Within PBEsol, AuCuSn₂ in P3̄m1 is found to have a formation energy from the elements of -0.2 eV/atom.
Within r2SCAN, a (001) film of Al2Cu (about 13 Å thick ({111} on the underlying cubic axes), with Rh for the outermost Cu) is found to have a vacuum work function of 4.5 eV.
VMnN in I4₁md was studied in LDA (remark: doubtful), where its near-Fermi-level density of states (DOS, window half-width ≈ 0.2 eV) equals 0.730 states/eV per atom and its spin polarisation of the electronic states near the Fermi level equals -12.47 %.
The (112̄0) face of RuIr in P6̄m2 (t_film = 5.4 Å) was studied in PET-OMat-S (machine-learned potential), where its specific surface energy equals 3.1 J m⁻².
Pb₄SeS₃ in Pm3̄m was studied in PET-OMAD-S (machine-learned potential), where its volume per atom equals 26 Å³/atom.
Within PBEsol, the (101̄0) face of Sr₂MgH₆ in P3̄m1 (t_film = 9.4 Å) is found to have an ionization energy of 2.8 eV.
A neutral Al interstitial in GaAlBi2 in P3m1 (36-atom cell) was studied in PBEsol, where its maximum host-atom displacement Δr_max equals 0.108 angstrom.
Within rev-vdW-DF2, a two-dimensional crystal of WMoTe₄ in Pmma (1L nanosheet) is found to have an ionization energy of 5.0 eV.
Within PBE, the (001) face of CoCu in P2/m (t_film = 12.1 Å) is found to have a vacuum work function of 4.9 eV.
The (100) face of KC in Immm (t_film = 4.7 Å) was studied in PBE+D3(BJ), where its ionization energy equals 3.6 eV.
Pb2SeS in P4/mmm was studied in WC, where its K0 equals 56 GPa.
Si₂CGe in P3m1 was studied in PBE, where its a equals 3.486 angstrom, its lattice constant c equals 11.80 angstrom, its theoretical density equals 3.765 g/cm³, its average nearest-neighbor distance equals 2.069 angstrom and its shortest nearest-neighbor distance equals 1.903 angstrom.
Within PBE0, Hf₃TiO₈ in I4̄2m (remark: doubtful: it includes the strain energy of another functional's geometry) is found to have a ΔE_mix vs. P42/nmc HfO₂ and P42/nmc TiO₂ of -31.66 meV/atom.
A two-dimensional crystal of PbPTe₃ in R3̄ (1L nanosheet) was studied in r2SCAN+rVV10, where its ionization energy equals 5.4 eV.
Within MS2, the (100) face of BaCuTeF in P4/nmm (t_film = 4.3 Å) is found to have an electron affinity χ of 2.5 eV.
Within PBEsol, the (010) face of Ge₂BiSbTe₅ in Cm (t_film = 9.1 Å) is found to have a specific surface energy of 0.3 J m⁻².